First-principles data

According to PBEsol on HSE06 geometries, Cl on O's site next to Sc on Zr's site in monoclinic ZrO2 in P21/c (charge -1, spin 1/2, on the O site with 3 Zr at a mean 2.09 Å, about C1 symmetry, nucleus: Zr with 6 O at 2.11 to 2.28 Å and 1 Cl at 2.44 Å, with the most spin) (remark: not checked against measurements) has a ⁹¹Zr quadrupole coupling constant C_Q of -18.1 MHz.